Computed values

SevenNet-l3i5 (machine-learned potential) predicts that Ga2In2STe3 (R3m, rhombohedral) has a G_Hill of 18.81 GPa, a Hill Young's modulus E_H of 49.15 GPa, an elastic constant C11 of 68.08 GPa, an elastic constant C12 of 30.59 GPa, an elastic constant C13 of 32.03 GPa and an elastic constant C33 of 56.39 GPa.

r2SCAN+SOC gives a neutral N self-interstitial in InTi3N (Cmmm, orthorhombic) (supercell of 30 atoms) a density of states within about 0.4 eV of the Fermi energy of 0.628 states/eV per atom.

DFT (PBEsol) predicts that a Mn dopant on a Sc site in IrSc2Mg (Fm-3m, cubic) (1 of 16 replaced) has a density of states within about 0.4 eV of the Fermi energy of 0.691 states/eV per atom, a spin polarisation of the electronic states near the Fermi level of 2.75 %, a cell spin magnetic moment of 3.928 Bohr magnetons and a largest atomic spin magnetic moment of 3.760 Bohr magnetons.

DFT (PBEsol) gives Ni substituting for Si (site 1 of 3) in open-framework Si (Si24) (Cmcm) (1 in 36) a calculated ε(lowest unoccupied) − ε(highest occupied) of 0.000 eV.

DFT (PBEsol) gives a film, in (110) orientation, of GaIrRuCr (approximately 10 Å thick, with Mo on the outermost Cr sites) a density of states within about 0.2 eV of the Fermi energy of 0.708 states/eV per atom, a spin polarisation of the electronic states near the Fermi level of 35.75 % and a largest atomic spin magnetic moment of 2.132 Bohr magnetons.

TM predicts that CuIr4SrBaSb3 (I212121, orthorhombic) has a density of states within about 0.4 eV of the Fermi energy of 0.561 states/eV per atom.

PET-OMAD-S (machine-learned potential) gives Cu4Pd (I4/m, tetragonal) an enthalpy of formation of -0.07 eV/atom.

HSE06 hybrid DFT gives an Al dopant on a Sn site (next to 6 Se) in Sn2Ge3SSe4 (Cm, monoclinic) (1 of 6 replaced) (remark: doubtful: it includes the strain energy of another functional's geometry) a substitution energy E_sub of -0.06 eV.

MACE-MPA-0 (machine-learned potential) predicts that Sc substituting for In in InAl2BN4 (P-42m) (1 in 8) has a substitution energy E_sub of -3.08 eV.

r2SCAN meta-GGA predicts that a Sn dopant on an Al site (site 2 of 5) in Al5Ni2Pt2Ru (P4mm, tetragonal) (Sn doping level: 10%) has a density of states within about 0.4 eV of the Fermi energy of 0.368 states/eV per atom.

DFT (PBEsol) predicts that the (001) surface of Al5Se8 (F-43m) (15.6 Å film) has a surface formation energy of 0.16 J/m^2.

HSE06 hybrid DFT gives AlZn2Pt4La (R-3m, rhombohedral) (remark: doubtful: it includes the strain energy of another functional's geometry) an enthalpy of formation of -0.97 eV/atom.